[r²SCAN] ScMg4 (I4/m): reflectance (450 nm) = 69 %, reflectance (550 nm) = 61 %, reflectance (633 nm) = 61 %, reflectance (650 nm) = 61 %
[r²SCAN] HfPdAu (C2/m): reflectance (450 nm) = 44 %, reflectance (550 nm) = 41 %, reflectance (633 nm) = 36 %, reflectance (650 nm) = 35 %
[r²SCAN] ordered Hf0.5Ti0.5Rh (P4/mmm): reflectance (450 nm) = 45 %, reflectance (550 nm) = 53 %, reflectance (633 nm) = 54 %, reflectance (650 nm) = 54 %
[r²SCAN] Y6Sn2ON (Fm-3m): reflectance (450 nm) = 42 %, reflectance (550 nm) = 20 %, reflectance (633 nm) = 58 %, reflectance (650 nm) = 61 %